## wurtzite ZnO [P6$_3$mc], Bi$_\text{Zn}$, charge +2, spin 1/2, about C3v symmetry, nucleus: O with 4 Zn at 1.98 to 2.07 Å, 3.16 Å from the atom with the most spin
r²SCAN on HSE06 geometries results
remark: in a test radical the isotropic part was over 25% off the all-electron value
isotropic part of the ¹⁷O hyperfine tensor: -3.87 MHz
¹⁷O anisotropic HFCC A$_{aniso}$ (A∥ = A$_{iso}$ + 2A_aniso): -2.77 MHz

## surface reaction CH$_3$COH_ads → CH$_3$CO_ads + H_ads on single-crystal Pt(111)
RPBE//rev-vdW-DF2 results
remark: not checked against measurements
reaction energy with each species adsorbed separately: -0.03 eV

## rhombohedral GaInZnO$_4$ [R3m], Ca$_\text{In}$
DD-RSH-CAM results
remark: a charge may not be stable; the carriers may be the host's own; the host's gap may be too wide; this method missed its lab check
(+/0) level relative to the valence band maximum: 1.63 eV
(+/0) level's depth below the conduction band minimum: 2.85 eV

## germanium dangling bond with three silicon neighbors near the interface between SiO$_2$ and relaxed Si$_{0.75}$Ge$_{0.25}$(001), 0.5 Å into the Si0.75Ge0.25 from interface 2, total charge 0, reaction: Ge• + HF → Ge-F + H
LC-ωPBE results
remark: one path at one site in one model; not checked against measurements
IS energy referenced to the separated reactants, neutral dangling bond and gas-phase HF: -0.12 eV
transition-state energy relative to the isolated neutral dangling bond and gas-phase HF: 2.11 eV
E$_{FS}$ relative to neutral DB + HF(g): 1.34 eV
asymptotic reaction energy (separated reactants to separated products): 1.28 eV

## monoclinic HfO$_2$, Ta$_\text{Hf}$–Si$_\text{Hf}$ center, charge 0, C1 symmetry, local vibrational mode: the highest of 2, mainly a stretch of O-Si
DFT-r2SCAN results
modal KE fraction (O neighbour, 1.67 Å from defect Si): 0.68
fraction of the mode's kinetic energy localized on the defect's Si atom: 0.15
modal KE fraction (O neighbour, 1.70 Å from defect Si): 0.07

## hydroxylated anatase TiO$_2$(001) slab with 4.7 terminally bound OH per nm² of surface, F atom (bonded to 2 Ti of the surface) of reacted NF3 (split into NO (with O from the slab, with no bond to the surface) and 3 × F (on Ti)), 0.78 nm⁻² coverage
r²SCAN ΔSCF on r²SCAN+rVV10 geometries results
remark: not checked against measurements; the real surface's full reconstruction is left out; other products may be lower
F 1s core-electron binding energy shift (ΔCEBE) relative to F bound to N in an isolated NF$_3$ molecule: -4.25 eV
initial-state term of ΔE$_B$(F 1s) relative to F attached to N in NF$_3$ gas: -2.02 eV
screening contribution to the F 1s binding energy shift with respect to F bound to N in gaseous NF$_3$: -2.23 eV

## α-cristobalite SiO2(101) with 4.9 single silanols per nm², reaction O-SiH2(NMe2)* + O3 → O-SiH(NMe2)(OOOH)* (oxidant's insertion; following O-H* + SiH2(NMe2)2 → O-SiH2(NMe2)* + HNMe2; the grafted Si is bonded to one O of the surface), 1.63 nm² cell
ωB97M-V//r²SCAN+rVV10 results
remark: not checked against measurements
E$_{ads}$ before reaction (negative = bound): -0.04 eV
energy change on going from the separated reactants to the product: -4.06 eV

## orthorhombic NiSi [Pnma], As_Si–O_Ni pair with O off-center, isostructural with MnP, 96 atomic sites per supercell
PBEsol on rescaled r²SCAN geometries results
remark: not checked against measurements; may include binding to the vacancy beside O
E$_{bind}$ for the most energetically favourable geometry found (positive if bound): 0.495 eV

## hexagonal GaN, Li$_\text{Ga}$–Fe$_\text{Ga}$ center, charge -2, Cs symmetry, local vibrational mode: the 9th highest of 9, in a phonon gap
DFT-r2SCAN results
inclination to the c axis of the motion of the lithium atom in the defect: 10 deg

## Re [P63/mmc], O trapped at a vacancy, vacancies in equilibrium, under 1 bar each of H2O and H2, if no compound forms
PBEsol on rescaled r²SCAN geometries results
remark: not checked against measurements
base-10 logarithm of the solid solubility of oxygen at 100 °C in atoms per matrix atom: -52.6
base-10 logarithm of the solid solubility of oxygen at 400 °C in atoms per matrix atom: -30.0
base-10 logarithm of the solid solubility of oxygen at 800 °C in atoms per matrix atom: -19.4

## MoI$_4$ on the (110) surface of molybdenum precovered with 14.3 aluminum atoms per nm², slab cell with a surface area of 1.12 nm²
RPBE//rev-vdW-DF2 results
remark: the same calculation in rev-vdW-DF2 missed its lab check on clean surfaces
adsorption energy ΔE$_{ads}$ (exothermic negative): -2.63 eV

## the reaction CH3CHCHC* → CH3CCHC* + H* on Co/Si-terminated CoSi2(110)
r²SCAN+rVV10//rev-vdW-DF2 results
remark: the same calculation in rev-vdW-DF2 missed its lab check
E$_{TS}$ − E$_{IS}$, with the adsorbed reactant as initial state: 0.59 eV

## wurtzite AlN, H$_\text{i}$–Be$_\text{Al}$ center, charge -1, spin 1/2, about Cs symmetry, nucleus: Al with 4 N at 1.87 to 1.91 Å, 3.86 Å from the atom with the most spin, mean of 2 alike
DFT-HSE06 results
remark: this charge is never the stable one; the isotropic part lacks core polarization
²⁷Al Fermi contact coupling A$_{iso}$: 44.7 MHz
axial part b of the aluminum-27 hyperfine interaction (A∥ = A$_{iso}$ + 2b): 3.64 MHz

## monoclinic ZrO2 [P21/c], H on O's site, threefold O site, charge -1
r²SCAN + T-matrix results
remark: not checked against measurements; the defect's scattering is probably a little low; a charged defect's resonance can depend on the cell's size; the change in the bonds probably reaches beyond the atoms calculated; the host's anharmonic force constants fit less well than usual; sensitive to a small gap between the defect's levels
first (lowest) phonon-scattering resonance frequency, from phase shifts, whether sharp or broad: 6.5 THz

## amorphous In-Ga oxide (In:Ga = 1:2), O atom (bonded to 1 In and 3 Ga; 3.13 Å from the defect) at an O vacancy (charge 0; the missing O was bonded to 3 In and 1 Ga; nearest metals Ga at 1.8 Å, In at 2.0 Å, In at 2.0 Å, In at 2.8 Å and In at 3.6 Å)
HSE06 on r²SCAN geometries results
remark: such values missed their lab check; a learned potential made the glass; the sign means little, as η is near 1
C_Q (e²qQ/h) of ¹⁷O: 4.03 MHz

## Si(110), with one F on each top Si atom, etch step (*Si)SiF3 + Cl(g) → *Si• + SiClF3(g) (Cl• breaking the last Si-Si back bond; once the site has reacted with 2 F2), 1.25 nm² cell
transition-state theory on HSE06-D3(BJ)//r²SCAN+rVV10 with a CCSD(T) cluster correction results
remark: this method missed its lab check on barriers; a barrierless path may exist; semilocal DFT tends to lower or remove radicals' barriers; without the halogen atom's spin-orbit coupling
log10 of the rate per vacant site in s⁻¹ for barrier crossing from the gas phase, 1 Torr and 25 °C: -3.3
log10 of the rate per vacant site in s⁻¹ for barrier crossing from the gas phase, 1 Torr and 250 °C: 0.0
log10 of the rate per vacant site in s⁻¹ for barrier crossing from the gas phase, 1 Torr and 600 °C: 1.9

## Mg adatom on a free-standing 1T-HfSe$_2$ monolayer with a nearest-neighbour Se divacancy across the layer, one vacancy in the top and one in the bottom face, transition state for permeation through the layer
r²SCAN+rVV10 results
remark: the spin state depends on the k-mesh
Hirshfeld spin moment of Mg: 0.00 μB
total magnetization: 0.0 μB

## Si2N2O on Si(001), Si atom (bonded to 4 N at 1.69 to 1.89 Å; 2.8 Å from the defect's centre; 0.9 Å into the amorphous Si2N2O from the interface) at an N vacancy (charge +1; 3.2 Å into the amorphous Si2N2O from the interface) in a stack
HSE06 ΔSCF results
remark: atoms' shifts narrowly missed their lab check; one small model of the interface; the frozen core made Si's shifts 12% too large in test molecules; includes this model's interface dipole
Si 2p XPS chemical shift from the mean binding energy inside the defect-free silicon: 3.19 eV

## diffusion of the interstitial B along the Σ11 (113)[1-10] symmetric tilt grain boundary in L12 Al3Sc
DFT-r2SCAN results
remark: not checked against measurements
segregation energy relative to the same defect in bulk Al$_3$Sc (negative = favourable): -1.52 eV

## single Co adatom on monolayer h-BN under 3% of biaxial tension
r²SCAN+rVV10 results
remark: this method missed its lab check on metal adatoms
adatom adsorption energy, E$_{ads}$ = E(slab+atom) − E(slab) − E(atom): -0.867 eV

## amorphous phase of In-Ga-Zn-O with 4:1:1 cation stoichiometry, O atom (neighbours Ga at 1.83 Å (which has 4 O), Zn at 1.95 Å (4 O), In at 2.08 Å (6 O); 1.52 Å from the defect) at an O vacancy (charge +2; the missing O was bonded to 2 In and 1 Ga; nearest metals Ga at 2.2 Å, In at 2.3 Å, In at 2.4 Å, Zn at 3.0 Å and In at 3.0 Å)
LAK ΔSCF on r²SCAN geometries results
remark: not checked against measurements; a learned potential made the glass; includes a lasting rearrangement of the glass; without the cell's charged background, about 0.2 eV higher per unit of positive charge
O 1s core-level binding energy shift relative to the O average in the defect-free film: 0.51 eV

## adsorbate-free β-Si$_3$N$_4$(0001), F atom (bonded to Si of the surface; one of 3 alike) of reacted NF3 (split into N (on N) and 3 × F (on Si)), 0.67 nm⁻² coverage
PBEsol ΔSCF on r²SCAN+rVV10 geometries results
remark: its lab check passed, but had no case like this; the surface is metastable, as it has a lower form; other products may be lower
E$_B$(F 1s) (adsorbate-free surface E$_{vac}$ = 0, calibrated to one experimental line): 691.50 eV

## atomic H adsorbed on Si-terminated IrSi(011) (axes b < a < c) precovered with 10.2 P per nm², 1.57 nm² cell
r²SCAN+rVV10//rev-vdW-DF2 results
remark: the same calculation in rev-vdW-DF2 missed its lab check on clean surfaces; the surface itself rearranges
formation energy w.r.t. H$_2$ gas: -0.19 eV
ΔΔE_ads vs. clean surface (positive = weaker binding): 0.34 eV

## gaseous Mo(CH3)2Cl2
ωB97X-D3(BJ) results
electric dipole magnitude: 2.33 D

## cubic Cu [Fm-3m], Ta-S complex formed by replacing two Cu atoms with one Ta and one S, cell with 108 lattice sites, actual separation 2.46 Å, nominal site separation 2.53 Å, 4 mutual host neighbours
DFT-r2SCAN results
closest S-Cu contact: 2.49 angstrom
displacement of S from the ideal lattice site: 0.10 angstrom

## β-Ga$_2$O$_3$ [C2/m], vanadium dopant on a Ga site, charge-state-specific ground-state geometry
DFT-HSE06 results
remark: not checked against measurements
variation in defect formation energy with Fermi level at the top of the valence band, charge state +2, isotropic volume change of -1.5%: 38 meV
variation in defect formation energy with Fermi level at the top of the valence band, charge state +2, isotropic volume change of +1.5%: -43 meV
E$_{form}$(ε$_{biax}$ = -2%) − E$_{form}$(ε$_{biax}$ = 0), (001) plane, q = +2, E$_F$ = E$_V$: 76 meV
E$_{form}$(ε$_{biax}$ = +2%) − E$_{form}$(ε$_{biax}$ = 0), (001) plane, q = +2, E$_F$ = E$_V$: 79 meV
formation energy change ΔE$_{form}$ at the VBM for defect charge +2 (uniaxial stress ∥ [100], -1% strain): 17 meV
formation energy change ΔE$_{form}$ at the VBM for defect charge +2 (uniaxial stress ∥ [100], +1% strain): -19 meV

## added fluorine atom in amorphous Ti$_{42}$Si$_8$N$_{50}$, in one cell, at the highest saddle of the easiest endless path, with nearby atoms Ti 2.01, Ti 2.03, Ti 2.07, N 2.30, Ti 2.49 Å away, without zero-point energy
RPBE on rescaled r²SCAN geometries results
remark: not checked against measurements; a most stable site has a host atom moved to another place, and a lower one may have been missed; for H in metallic glasses such barriers are mostly above the measured ones; a learned potential made the glass
activation barrier for diffusion: 2.65 eV

## reaction Ir(cod)(Cp)* + O* → Ir(Cp)* + cyclo[CH(O)CH2CH2CHCHCH2CH2CH]* on Ir(100), cod: 1,5-cyclooctadiene
rev-vdW-DF2 results
remark: this method missed its lab check; the path may rise further; only an estimate, as no saddle converged
E$_a$ relative to separately adsorbed reactants: 2.05 eV

## OH-terminated amorphous Al$_2$O$_3$ (7.2 OH nm⁻²), C atom (bonded to 2 H and 2 C; C-C 1.53 to 1.54 Å) of intact adsorbed BuPO3H2, 0.45 nm⁻² coverage
r²SCAN ΔSCF on r²SCAN+rVV10 geometries results
remark: not checked against measurements; one small patch, and a learned potential made the glass; the surface is metastable, as it has a lower form
core-level C 1s binding-energy shift (relative to C bonded to 2 H and 2 C in gaseous BuPO3H2, 1.52 and 1.53 Å from its heavy neighbours): -0.22 eV
initial-state part of the C 1s shift (relative to C bonded to 2 H and 2 C in gaseous BuPO3H2, 1.52 and 1.53 Å from its heavy neighbours): 0.49 eV
final-state (screening) part of the C 1s shift (relative to C bonded to 2 H and 2 C in gaseous BuPO3H2, 1.52 and 1.53 Å from its heavy neighbours): -0.71 eV

## reaction tmm* → CH2CCH2* + CH2* on Hf/N-terminated HfN(100), tmm: trimethylenemethane
optB88-vdW//rev-vdW-DF2 results
remark: not checked against measurements
reaction energy with each species adsorbed separately: 1.34 eV

## amorphous indium gallium oxide with an atomic In:Ga ratio of 1:5, O atom (bonded to 3 Ga; 2.81 Å from the defect) at an O vacancy (charge 0; the missing O was bonded to 2 In and 2 Ga; nearest metals Ga at 1.0 Å, Ga at 2.2 Å, In at 2.2 Å, In at 2.8 Å and Ga at 3.2 Å)
DFT-r2SCAN results
remark: not checked against measurements; a learned potential made the glass; with the core hole its sign may differ
O 1s XPS binding energy shift (initial-state approximation) referenced to the mean of all O sites in the defect-free film: 0.15 eV
initial-state chemical shift of the O 1s XPS binding energy from the same atom's defect-free value: -0.10 eV

## H-terminated (111) face of diamond, neutral As atom on C's site, in-plane supercell area 0.88 nm²
r²SCAN+rVV10 results
remark: a carrier lies partly on the slab's underside
Bader charge of the As atom (in the top atomic layer, without that site's H): 0.93 e